the reaction Ta(CH3O)5(NH3)* → Ta(CH3OH)(CH3O)4(NH2)* on N-terminated ε-TaN(10-11) / optB88-vdW//rev-vdW-DF2 (remark: the same calculation in rev-vdW-DF2 missed its lab check; the barrier may be too low, as DFT didn't follow the whole path; a much lower path may exist) / activation barrier from the adsorbed reactant 1.95 eV
the reaction Rh(C2H4)2(acac)* → Rh(CH3C(O)CHC(CH2)O)(C2H4)2* + H* on Rh(211) precovered with 5.6 Al per nm², 1.78 nm² cell, acac: acetylacetonate / rev-vdW-DF2 (remark: this method missed its lab check on clean surfaces' barriers; it may split as it lands) / activation barrier from the adsorbed reactant 0.37 eV
formation of cyclo[C(CH2CH3)CH2CH2CH2CH]* and H* from cyclo[C(CH2CH3)CH2CH2CH2CH2]* on the Ir(100) facet / r2SCAN+rVV10//rev-vdW-DF2 (remark: the same calculation in rev-vdW-DF2 missed its lab check) / activation barrier from the adsorbed reactant 0.17 eV
the reaction BHOC(CH3)(CHC(CH3)(O))* → BOC(CH3)(CHC(CH3)(O))* + H* on Pt(111) / optB88-vdW//rev-vdW-DF2 (remark: the same calculation in rev-vdW-DF2 missed its lab check; the saddle has no imaginary mode on a rigid slab) / activation barrier from the adsorbed reactant 0.11 eV
the reaction SiH3N(CH3)2* → SiH2N(CH3)2* + H* on Si-terminated Mo3Si(110) precovered with 8.9 Si per nm², 1.35 nm² cell / r2SCAN+rVV10//rev-vdW-DF2 (remark: the same calculation in rev-vdW-DF2 missed its lab check on clean surfaces' barriers) / activation barrier from the adsorbed reactant 0.42 eV / energy of the transition state relative to the gas-phase reactant -0.73 eV
SiH2Cl2* → SiHCl2* + H* on the Si-terminated tetragonal WSi2(112) surface with 4.8 CH3/nm² preadsorbed, 1.24 nm² cell / optB88-vdW//rev-vdW-DF2 (remark: the same calculation in rev-vdW-DF2 missed its lab check on clean surfaces' barriers; the surface itself rearranges; the saddle is mainly another motion than the bond's breaking) / activation barrier from the adsorbed reactant 0.95 eV / energy of the transition state relative to the gas-phase reactant 0.59 eV / energy of the transition state less that on the clean surface, both relative to the gas 0.72 eV
reaction TiCp2(NH)* → TiCp2* + NH* on N/Ti-terminated TiN(100) / rev-vdW-DF2 (remark: this method missed its lab check) / activation barrier from the adsorbed reactant 2.48 eV
Si2Cl6* → SiCl2SiCl3* + Cl* step on a NiSi(111) slab with Ni/Si termination and 0.6 iPr-dad per nm² already adsorbed, 1.54 nm² cell, iPr-dad: 1,4-diisopropyl-1,4-diazabutadiene / rev-vdW-DF2 (remark: this method missed its lab check on clean surfaces' barriers) / activation barrier from the adsorbed reactant 0.55 eV / energy of the transition state relative to the gas-phase reactant -0.11 eV
reaction Zr(N(CH3)2)2* → Zr(CH3NCH2)(N(CH3)2)* + H* on Al-terminated D023-ZrAl3(110) / rev-vdW-DF2 (remark: this method missed its lab check; the barrier may be too low, as DFT didn't follow the whole path) / activation barrier from the adsorbed reactant 0.55 eV
the reaction SiCl4* → SiCl3* + Cl* on Ru/Si-terminated CsCl-type RuSi(110) precovered with 2.1 tmm per nm², 0.97 nm² cell, tmm: trimethylenemethane / RPBE//rev-vdW-DF2 (remark: DFT didn't follow the whole path; the reactant is unbound in this method, so this means little) / activation barrier from the adsorbed reactant 1.24 eV
reaction Al(C2H5)2(Cp)* → Al(C2H5)2* + (Cp)* on Al/Cu-terminated η2-CuAl(001) (axes b < c < a) / rev-vdW-DF2 (remark: this method missed its lab check; an adsorbate's ring lies on the surface, and has nearly left its metal) / activation barrier from the adsorbed reactant 0.26 eV
reaction Si2Cl6* → 2 SiCl3* on Si-terminated CoSi2(111) precovered with 2.7 Me-amd per nm², 1.49 nm² cell, Me-amd: N,N'-dimethylacetamidinate / r2SCAN+rVV10//rev-vdW-DF2 (remark: the same calculation in rev-vdW-DF2 missed its lab check on clean surfaces' barriers; the layer has a lower arrangement that the search missed; the barrier may be too low, as DFT didn't follow the whole path) / activation barrier from the adsorbed reactant 1.24 eV / energy of the transition state relative to the gas-phase reactant 0.61 eV
acac ligand detachment from Mo(acac)3* to give Mo(acac)2* + acac* on Mo(110) with B preadsorbed at 24.0 × 10¹⁴ atoms/cm², 1.75 nm² cell, acac: acetylacetonate / r2SCAN+rVV10//rev-vdW-DF2 (remark: the same calculation in rev-vdW-DF2 missed its lab check on clean surfaces' barriers; the search may have missed a lower arrangement of the layer; DFT didn't follow the whole path) / activation barrier from the adsorbed reactant 0.31 eV / energy of the transition state relative to the gas-phase reactant -1.60 eV
reaction N2* → 2 N* on Mo/Si-terminated tetragonal MoSi2(110) / RPBE//rev-vdW-DF2 / activation barrier from the adsorbed reactant 1.54 eV / energy of the transition state relative to the gas-phase reactant 0.98 eV
reaction Al(CH3CH(CH2)CH3)I* → AlI* + CH3CH(CH2)CH3* on Al/Cu-terminated θ-CuAl2(101) / rev-vdW-DF2 (remark: this method missed its lab check) / activation barrier from the adsorbed reactant 0.87 eV
bond scission of adsorbed CH2C(C)CH2 that gives CH2CC* and CH2* on the Al-terminated (100) surface of NiAl / optB88-vdW//rev-vdW-DF2 (remark: the same calculation in rev-vdW-DF2 missed its lab check) / activation barrier from the adsorbed reactant 1.80 eV
SiHF2* → SiF2* + H* on Si/Ti-terminated Ti5Si3(0001) / optB88-vdW//rev-vdW-DF2 (remark: the same calculation in rev-vdW-DF2 missed its lab check; the program warned about an electronic state) / activation barrier from the adsorbed reactant 0.34 eV
reaction Ni(CO)4* → Ni(CO)3* + CO* on Ni-terminated δ-Ni2Si(100) (axes b < a < c) precovered with 2.9 N(CH3)2 per nm², 1.05 nm² cell / optB88-vdW//rev-vdW-DF2 (remark: the same calculation in rev-vdW-DF2 missed its lab check on clean surfaces' barriers; the layer rearranges into a higher form than its reference, and a lower one may exist; an adsorbed state may be short-lived; it may split as it lands; the saddle is mainly another motion than the bond's breaking) / activation barrier from the adsorbed reactant 0.00 eV
elementary step *SiI3 → *SiI2 + *I on the Si/Ti-terminated (131) facet of TiSi2 (C54 structure, a < b < c) / rev-vdW-DF2 (remark: this method missed its lab check) / activation barrier from the adsorbed reactant 0.03 eV
the reaction Al(CH3)3F* → Al(CH3)3* + F* on Al-terminated Al3Ta(110) precovered with 8.6 C per nm², 1.4 nm² cell / optB88-vdW//rev-vdW-DF2 (remark: the same calculation in rev-vdW-DF2 missed its lab check on clean surfaces' barriers; the surface itself rearranges; the layer rearranges into a lower form than its reference; the layer has a lower arrangement that the search missed; counts from the reactant's rearranged layer; may include a further rebuilding of the surface; further bonds break past the saddle) / activation barrier from the adsorbed reactant 0.96 eV
CHCHCHCHCH* → CHCHCHCHC* + H* on Al/Ru-terminated RuAl(110) / r2SCAN+rVV10//rev-vdW-DF2 (remark: the same calculation in rev-vdW-DF2 missed its lab check; the slab's lower magnetic state isn't used) / activation barrier from the adsorbed reactant 0.21 eV
the reaction CH4* → CH3* + H* on Al/Sc-terminated Al3Sc(111) precovered with 8.6 CH3 per nm², 1.16 nm² cell / optB88-vdW//rev-vdW-DF2 (remark: the same calculation in rev-vdW-DF2 missed its lab check on clean surfaces' barriers) / activation barrier from the adsorbed reactant 2.02 eV / reverse activation barrier from the separately adsorbed products 1.17 eV / energy of the transition state relative to the gas-phase reactant 1.79 eV / energy of the transition state less that on the clean surface, both relative to the gas 0.63 eV
reaction Rh(CH2CHCH2)(CO)2* → Rh(CO)2* + CH2CHCH2* on Si-terminated MnP-type RhSi(011) (axes b < a < c) precovered with 7.6 Cl per nm², 1.58 nm² cell / rev-vdW-DF2 (remark: this method missed its lab check on clean surfaces' barriers; the layer rearranges into a higher form than its reference, and a lower one may exist; the barrier may be too high, as the path starts above the reactants' lowest state) / activation barrier from the adsorbed reactant 0.66 eV
the reaction N2H4* → NH2NH* + H* on Ru(0001) precovered with 5.9 C2H5 per nm², 1.02 nm² cell / r2SCAN+rVV10//rev-vdW-DF2 (remark: the same calculation in rev-vdW-DF2 missed its lab check on clean surfaces' barriers) / activation barrier from the adsorbed reactant 0.64 eV / reverse activation barrier from the separately adsorbed products 1.57 eV / energy of the transition state less that on the clean surface, both relative to the gas 0.93 eV
the reaction CH3* → CH2* + H* on Al/Co-terminated CoAl(110) precovered with 7.7 CH3 per nm², 0.91 nm² cell / rev-vdW-DF2 (remark: this method missed its lab check on clean surfaces' barriers; the program warned about an electronic state) / activation barrier from the adsorbed reactant 0.50 eV
reaction Ni(CH3CH(CH2)CH3)(tmeda)Cl* → Ni(CH3C(CH2)CH3)(tmeda)Cl* + H* on Al-terminated Ni2Al3(10-11), tmeda: tetramethylethylenediamine / r2SCAN+rVV10//rev-vdW-DF2 (remark: the same calculation in rev-vdW-DF2 missed its lab check; may include the slab's own magnetism; further bonds break past the saddle) / activation barrier from the adsorbed reactant 0.97 eV
the reaction CH3CHCHC* → CH2CHCHC* + H* on Co(0001) / r2SCAN+rVV10//rev-vdW-DF2 (remark: the same calculation in rev-vdW-DF2 missed its lab check; its magnetic state may differ from rev-vdW-DF2's) / activation barrier from the adsorbed reactant 0.44 eV
reaction Ti(N(CH3)2)2Cl2* → Ti(N(CH3)2)Cl2* + N(CH3)2* on Al-terminated γ-TiAl(110) precovered with 17.5 Al per nm², 1.37 nm² cell / r2SCAN+rVV10//rev-vdW-DF2 (remark: the same calculation in rev-vdW-DF2 missed its lab check on clean surfaces' barriers; the energy of spin polarization is rev-vdW-DF2's; the slab's lower magnetic state isn't used) / activation barrier from the adsorbed reactant 0.49 eV / energy of the transition state relative to the gas-phase reactant -1.37 eV / energy of the transition state less that on the clean surface, both relative to the gas 0.38 eV
reaction IrCl3* → IrCl2* + Cl* on Si-terminated IrSi(011) (axes b < a < c) precovered with 3.8 N(CH3)2 per nm², 1.57 nm² cell / RPBE//rev-vdW-DF2 (remark: the layer rearranges into a higher form than its reference, and a lower one may exist; an adsorbed state may be short-lived; it may split as it lands; the saddle has no imaginary mode on a rigid slab; an earlier saddle may be higher) / activation barrier from the adsorbed reactant 0.16 eV
the reaction SiCl4* → SiCl3* + Cl* on Si-terminated NbSi2(10-12) precovered with 6.5 Br per nm², 1.53 nm² cell / rev-vdW-DF2 (remark: this method missed its lab check on clean surfaces' barriers; the surface itself rearranges; the layer rearranges into a higher form than its reference, and a lower one may exist; DFT didn't follow the whole path) / activation barrier from the adsorbed reactant 2.73 eV / energy of the transition state relative to the gas-phase reactant 2.37 eV / energy of the transition state less that on the clean surface, both relative to the gas 2.33 eV